{"compound": "Au1 Cu1 Ge1 Se4 Zn1", "space_group": "I-4, No. 82", "method": "hybrid DFT (HSE06)", "computed lowest direct bandgap [eV]": 0.709}
{"compound": "wurtzite ZnS", "space_group": "P63mc", "system": "+4.5% shear strain between [0001] and [11-20]", "expt.": "unstrained ZnS (2H, P63mc): band gap = 3.91 eV (2 K, gap at Gamma)", "method": "DFT (r2SCAN)", "computed lowest direct bandgap [eV]": 2.717}
{"compound": "K2BiIO6", "space_group": "Fm-3m", "method": "PBE0", "computed lowest direct bandgap [eV]": 4.019}
{"compound": "rock-salt CdS", "space_group": "Fm-3m", "expt.": "CdS (P63mc): band gap = 2.42 eV (bulk)", "method": "hybrid DFT (HSE06)", "computed lowest direct bandgap [eV]": 2.746}
{"compound": "YIn2ScO6", "space_group": "P1", "system": "on the lattice of La2YScO6", "method": "M08-HX", "computed lowest direct bandgap [eV]": 6.005}
{"compound": "H1 Rh1 S2", "space_group": "Pmn2_1, No. 31", "method": "HSE06+D3(BJ)", "computed lowest direct bandgap [eV]": 1.649}
{"compound": "F6 In2 Zr1", "space_group": "P-3m1, No. 164", "method": "rVV10", "computed lowest direct bandgap [eV]": 3.743}
{"compound": "CsPdBr3", "space_group": "C2/m", "system": "+1.5% biaxial strain in the (100) plane", "method": "MVS", "computed lowest direct bandgap [eV]": 1.356}